When silicon incorporated on the tin sublattice in delta-AuSn (6.25% Si doping) is calculated with optB88-vdW, the density of states within about 0.4 eV of the Fermi energy is 0.335 states/eV per atom.
We ran hybrid DFT (HSE06) on the (11-20) surface of Ag2GaAl4 (space group R-3m) (6.0 Å film) and found that its work function Φ is 4.30 eV.